Crystal & Symmetry & Method & Result \\
\hline
SrN2 & I4/mmm & DFT (PBEsol) & elastic tensor component C$_{13}$ 18.84 GPa; elastic tensor component C$_{33}$ 317.0 GPa; elastic tensor component C$_{44}$ 19.26 GPa; polycrystalline Poisson's ratio ν (Hill average) 0.293; v$_L$ (polycrystal) 5.478 km s⁻¹; S-wave velocity of the polycrystalline material 2.962 km s⁻¹ \\
Al5P4Sb & I-4m2 & DFT (PBEsol) & elastic tensor component C$_{13}$ 59.85 GPa; elastic tensor component C$_{33}$ 113.3 GPa; elastic tensor component C$_{44}$ 51.58 GPa; polycrystalline Poisson's ratio ν (Hill average) 0.278; theoretical Vickers hardness (H$_v$, empirical model) 6.173 GPa; v$_L$ (polycrystal) 6.806 km s⁻¹ \\
KNaCdSnS$_4$ & I$\bar{4}$, #82 & DFT (PBEsol) & elastic tensor component C$_{13}$ 20.89 GPa; elastic tensor component C$_{33}$ 20.83 GPa; elastic tensor component C$_{44}$ 12.17 GPa; polycrystalline Poisson's ratio ν (Hill average) 0.333; v$_L$ (polycrystal) 3.449 km s⁻¹; S-wave velocity of the polycrystalline material 1.727 km s⁻¹ \\
Fe$_2$Ni$_2$Al & R$\bar{3}$m, #166 & DFT (PBEsol) & elastic tensor component C$_{13}$ 89.70 GPa; elastic tensor component C$_{33}$ 351.7 GPa; elastic tensor component C$_{44}$ 61.89 GPa; highest spin magnetic moment among all atomic sites 2.397 μB; polycrystalline Poisson's ratio ν (Hill average) 0.356; v$_L$ (polycrystal) 5.942 km s⁻¹ \\
NaSnAs & P3m1, #156 & DFT (PBEsol) & elastic tensor component C$_{13}$ 13.79 GPa; elastic tensor component C$_{33}$ 38.87 GPa; elastic tensor component C$_{44}$ 9.98 GPa; polycrystalline Poisson's ratio ν (Hill average) 0.266; v$_L$ (polycrystal) 3.390 km s⁻¹; S-wave velocity of the polycrystalline material 1.915 km s⁻¹ \\
ordered Na$_{0.5}$Li$_{0.5}$AlTe$_2$ & I$\bar{4}$, #82 & DFT (PBEsol) & elastic tensor component C$_{13}$ 23.97 GPa; elastic tensor component C$_{33}$ 25.59 GPa; elastic tensor component C$_{44}$ 13.33 GPa; polycrystalline Poisson's ratio ν (Hill average) 0.361; v$_L$ (polycrystal) 3.090 km s⁻¹; S-wave velocity of the polycrystalline material 1.439 km s⁻¹ \\
ordered Sn$_{0.25}$Ge$_{0.5}$Si$_{0.25}$Se$_2$ & P$\bar{4}$, #81 & r2SCAN meta-GGA & elastic tensor component C$_{13}$ 19.87 GPa; elastic tensor component C$_{33}$ 36.35 GPa; elastic tensor component C$_{44}$ 21.43 GPa; polycrystalline Poisson's ratio ν (Hill average) 0.233; v$_L$ (polycrystal) 2.852 km s⁻¹; S-wave velocity of the polycrystalline material 1.683 km s⁻¹ \\
PbCdSnS$_3$ & P3m1, #156 & DFT (PBEsol) & elastic tensor component C$_{13}$ 52.56 GPa; elastic tensor component C$_{33}$ 92.49 GPa; elastic tensor component C$_{44}$ 32.38 GPa; polycrystalline Poisson's ratio ν (Hill average) 0.326; v$_L$ (polycrystal) 4.000 km s⁻¹; S-wave velocity of the polycrystalline material 2.031 km s⁻¹ \\
BaLa$_2$Au & P4mm, #99 & DFT (PBEsol) & elastic tensor component C$_{13}$ 18.12 GPa; elastic tensor component C$_{33}$ 37.79 GPa; elastic tensor component C$_{44}$ 16.43 GPa; direction-averaged Drude plasma frequency 3.425 eV; ab-plane unscreened plasma frequency 3.502 eV; intraband plasma frequency ω$_p$ (E ∥ c) 3.264 eV \\
ordered Ga$_{0.4}$Al$_{0.6}$N & R3m, #160 & DFT (PBEsol) & elastic tensor component C$_{13}$ 84.86 GPa; elastic tensor component C$_{33}$ 418.5 GPa; elastic tensor component C$_{44}$ 97.26 GPa; polycrystalline Poisson's ratio ν (Hill average) 0.259; theoretical Vickers hardness (H$_v$, empirical model) 17.03 GPa; v$_L$ (polycrystal) 8.825 km s⁻¹ \\
ordered Sn$_{0.75}$Si$_{0.25}$O$_2$ & R$\bar{3}$, #148 & DFT (PBEsol) & elastic tensor component C$_{13}$ 117.4 GPa; elastic tensor component C$_{33}$ 451.9 GPa; elastic tensor component C$_{44}$ 97.03 GPa; polycrystalline Poisson's ratio ν (Hill average) 0.287; v$_L$ (polycrystal) 7.446 km s⁻¹; S-wave velocity of the polycrystalline material 4.071 km s⁻¹ \\
RbLiHgTe$_2$ & I$\bar{4}$m2, #119 & DFT (PBEsol) & elastic tensor component C$_{13}$ 12.30 GPa; elastic tensor component C$_{33}$ 32.06 GPa; elastic tensor component C$_{44}$ 7.37 GPa; polycrystalline Poisson's ratio ν (Hill average) 0.291; v$_L$ (polycrystal) 2.429 km s⁻¹; S-wave velocity of the polycrystalline material 1.319 km s⁻¹ \\
BeHgGeSe4 & I-4 & HISS & elastic tensor component C$_{13}$ 37.93 GPa; elastic tensor component C$_{33}$ 70.23 GPa; elastic tensor component C$_{44}$ 36.59 GPa; polycrystalline Poisson's ratio ν (Hill average) 0.261; v$_L$ (polycrystal) 3.736 km s⁻¹; S-wave velocity of the polycrystalline material 2.126 km s⁻¹ \\
ZrSn$_2$S$_3$Se$_3$ & P3m1, #156 & rVV10 & elastic tensor component C$_{13}$ 14.68 GPa; elastic tensor component C$_{33}$ 35.57 GPa; elastic tensor component C$_{44}$ 7.69 GPa; polycrystalline Poisson's ratio ν (Hill average) 0.273 \\
KCuC$_2$ & P4/mmm, #123 & HSE06 hybrid DFT & elastic tensor component C$_{13}$ 1.04 GPa; elastic tensor component C$_{33}$ 313.7 GPa; elastic tensor component C$_{44}$ 2.28 GPa; polycrystalline Poisson's ratio ν (Hill average) 0.287 \\
ordered ZnSe$_{0.4}$Te$_{0.6}$ & I$\bar{4}$m2, #119 & DFT (PBEsol) & elastic tensor component C$_{13}$ 44.26 GPa; elastic tensor component C$_{33}$ 75.84 GPa; elastic tensor component C$_{44}$ 34.04 GPa; polycrystalline Poisson's ratio ν (Hill average) 0.300; v$_L$ (polycrystal) 3.988 km s⁻¹; S-wave velocity of the polycrystalline material 2.132 km s⁻¹ \\